compound; system; functional; remark; (0/+) CTL below the CBM [eV]; (-/0) CTL below the CBM [eV]; (0/+) CTL above the VBM [eV]; (-/0) CTL above the VBM [eV]
one N atom replacing one O atom in amorphous In-Ga-Zn oxide (In:Ga:Zn atomic ratio 1:4:1); on a host O site, original nearest neighbours Ga (1.87 Å), Ga (2.10 Å) and In (2.18 Å); HSE06; "a learned potential made the glass; not checked against measurements, and a related check on crystals missed; a single hole may be bound too weakly; one site in one model"; 1.54; 0.35; 1.33; 2.52